{"compound": "wurtzite AlN", "system": "Tc-on-Al substitution (Tc_Al), charge +1, spin 1/2, about Cs symmetry, nucleus: Al with 4 N at 1.86 to 1.92 Å, 3.14 Å from the atom with the most spin, mean of 2 alike", "method": "DD-PBE0 on HSE06 geometries", "remark": "the isotropic part lacks core polarization", "isotropic ²⁷Al hyperfine coupling a [MHz]": 6.58, "axial ²⁷Al hyperfine coupling b (A∥ = a + 2b) [MHz]": 1.16}
{"compound": "hexagonal La2O3", "space_group": "P-3m1, No. 164", "system": "Y–O complex (Y_La–O_i), charge -1, spin 1/2, about Cs symmetry, nucleus: O with 1 O at 2.09 Å, 1 Y at 2.17 Å and 2 La at 2.39 Å, part of the defect and with the most spin", "method": "DD-PBE0 on HSE06 geometries", "remark": "this charge is never the stable one", "isotropic ¹⁷O hyperfine coupling a [MHz]": -88.7, "axial ¹⁷O hyperfine coupling b (A∥ = a + 2b) [MHz]": -84.8, "quadrupole coupling eQVzz/h of ¹⁷O [MHz]": -8.80, "net spin on the atom (in its Voronoi cell) [electrons]": 0.536}
{"compound": "H2 adsorbate on a tetragonal WSi2(112) slab with Si termination and a pre-existing O adlayer of 12.1 atoms nm⁻²", "system": "surface cell area 1.24 nm²", "method": "rev-vdW-DF2", "remark": "the surface itself rearranges; may include a further rebuilding of the surface", "net Bader charge on the adsorbate [e]": 0.00, "work function change on adsorption [eV]": -0.03, "highest harmonic wavenumber of the adsorbate [cm-1]": 4257}
{"compound": "HCOOH* → CHOH* + O* on Rh(111) at a MeCp precoverage of 1.9 nm⁻²", "system": "surface cell area 1.57 nm²", "method": "r2SCAN+rVV10//rev-vdW-DF2", "remark": "not checked against measurements; the slab's lower magnetic state isn't used", "reaction energy (each species adsorbed separately) [eV]": 0.05}
{"compound": "surface reaction CH3CH2OH_ads → CH3CH2O_ads + H_ads on Ru(0001) with 5.9 × 10¹⁴ cm⁻² of preadsorbed CH3", "system": "surface cell area 1.02 nm²", "method": "rev-vdW-DF2", "remark": "this method missed its lab check on clean surfaces' barriers", "activation barrier from the adsorbed reactant [eV]": 0.68, "reverse activation barrier from the separately adsorbed products [eV]": 1.37}
{"compound": "pyridine adsorbed on clean IrO2(110)", "system": "molecular adsorption, coverage 0.83 nm⁻²", "method": "r2SCAN+rVV10", "remark": "this method missed its lab check; the thin slab distorts", "adsorption energy (negative if bound) [eV]": -2.90}
{"compound": "lone Ru adatom on stepped Au(111) at the B step (triangular microfacet)", "method": "transition-state theory on r2SCAN+rVV10", "remark": "this method missed its lab check on barriers; the adatom is metastable, as it's lower once it enters or rearranges the surface; only a scale, as the barrier is under 3 kT", "rate per path of hopping on the terrace (250 °C) [s⁻¹]": 1.8e+11, "rate per path of hopping on the terrace (400 °C) [s⁻¹]": 3.2e+11}
{"compound": "bare Cu(110) surface", "system": "ordered monolayer of the thiol C10H5F17S (R-SH → RS* + ½ H2, R = 1H,1H,2H,2H-perfluorodecyl), 2-molecule cell, 3.19 molecules/nm²", "method": "r2SCAN+rVV10 on rev-vdW-DF2 geometries", "remark": "not checked against measurements", "work function of the uncoated surface [eV]": 4.56}
{"compound": "cubic Ni3Al", "space_group": "Pm-3m, No. 221", "system": "P interstitial (P_i), 1 bar P2 atmosphere, in the absence of compound formation", "method": "r2SCAN+rVV10 on rescaled r2SCAN geometries", "remark": "not checked against measurements; run without spin, though r2SCAN would give the crystal moments; beyond the dilute limit, so only a formal value", "log10 of the solubility in P atoms per host atom (100 °C)": 2.4, "log10 of the solubility in P atoms per host atom (400 °C)": -1.2}
{"compound": "gas-phase ion-pair formation e⁻ + Sc(NH2)(OEt)2 → Sc(NH2)(OEt)⁺ + OEt⁻ + e⁻", "method": "r2SCAN-D4//ωB97X-D3(BJ)", "remark": "not checked against measurements", "thermochemical threshold energy at 0 K [eV]": 8.84}
{"compound": "Ge(100)-(2×1):F with one F per dimer atom", "system": "etch step (*Ge)GeF3 + HF(g) → *GeH + GeF4(g) (HF breaking the last Ge-Ge back bond; once the site has reacted with 2 F2), 1.28 nm² surface cell", "method": "transition-state theory on HSE06-D3(BJ)//r2SCAN+rVV10 with a ωB97M-V cluster correction", "remark": "r2SCAN+rVV10 missed its lab check on barriers; other bonds change too", "log10 of the rate of crossing the barrier in s⁻¹ (from the gas at 1 Torr, per free site, 25 °C)": -24.1, "log10 of the rate of crossing the barrier in s⁻¹ (from the gas at 1 Torr, per free site, 250 °C)": -12.6, "log10 of the rate of crossing the barrier in s⁻¹ (from the gas at 1 Torr, per free site, 600 °C)": -6.4, "log10 of the rate constant of crossing the barrier in s⁻¹ (from the adsorbed state, 25 °C)": -23.1, "log10 of the rate constant of crossing the barrier in s⁻¹ (from the adsorbed state, 250 °C)": -7.8, "log10 of the rate constant of crossing the barrier in s⁻¹ (from the adsorbed state, 600 °C)": 0.4}
{"compound": "amorphous Ga-Zn mixed oxide with a molar Ga-to-Zn ratio of 5:1", "system": "O atom (bonded to 3 Ga; 3.77 Å from the defect) at interstitial H (charge -1; as a hydroxyl; nearest metals Ga at 2.5 Å, Ga at 2.8 Å, Ga at 2.8 Å, Ga at 2.8 Å and Zn at 3.2 Å)", "method": "r2SCAN meta-GGA", "remark": "not checked against measurements; a learned potential made the glass; metals trap two of the electrons; without the cell's charged background, about 0.2 eV higher per unit of positive charge; with the core hole its sign may differ", "initial-state O 1s binding-energy shift (relative to its element's mean in the defect-free film) [eV]": 0.49, "initial-state O 1s binding-energy shift (relative to the same atom without the defect) [eV]": -0.04}
{"compound": "rutile TiO2 supercell (8 formula units) containing 1 oxygen vacancy and 2 La substituting for Ti", "system": "film orientation: (110), in-plane lattice: clamped to SnO2, space group: P1, configuration: lowest in energy found", "method": "DFT-LDA", "remark": "not checked against measurements; the rutile cell is probably only metastable; the rutile cell is partly reconstructed; for one orientation of the dopants; the film keeps a shear from its dopants' order", "strain imposed on the film's plane through the basal lattice constant (positive if tensile) [%]": -4.77, "strain imposed on the film's plane through lattice constant c (positive if tensile) [%]": 5.28}
{"compound": "CH2N adsorbed on Al-terminated NiAl(100)", "method": "optB88-vdW//rev-vdW-DF2", "remark": "the same calculation in rev-vdW-DF2 missed its lab check", "formation energy (against CH4(g), NH3(g) and H2(g)) [eV]": 0.29}
{"compound": "reaction 106/5 CuAl(s) + Cu(acac)2(g) → 37/15 Cu9Al4(s) + 4/3 Al2O3(s) + 13/6 Al4C3(s) + 7/2 CH4(g)", "system": "acac: acetylacetonate", "method": "optB88-vdW//rev-vdW-DF2", "remark": "this method missed its lab check, putting depositions too far uphill", "electronic reaction energy [eV]": -18.73, "reaction free energy with each gas at 1 bar (200 °C) [eV]": -19.76, "reaction free energy with each gas at 1 bar (300 °C) [eV]": -19.87, "reaction free energy with each gas at 1 bar (400 °C) [eV]": -20.01}
{"compound": "β-Ga2O3 (C2/m) with Re on 8.33% of the Ga sites (3.2×10²¹ cm⁻³)", "system": "periodic array of neutral dopants, site beside 6 O, at the undoped r2SCAN lattice, no spin-orbit coupling", "method": "TASK on r2SCAN geometries", "remark": "not checked against measurements; one dopant per cell can't show mixed charge states", "number of free carriers per dopant in the host's bands": 0.00}